r²SCAN+rVV10 run on Mn2IrIn (space group F-43m) (remark: not the ground state) finished: formation energy = -0.26 eV per atom
LDA run on Ba2AgSi (space group #160) finished: formation energy = -0.32 eV per atom